Computed values

Compound, Symmetry, Method, G [GPa], Elastic modulus [GPa]
Hf2ZrN2, R-3m, r²SCAN, 143, 352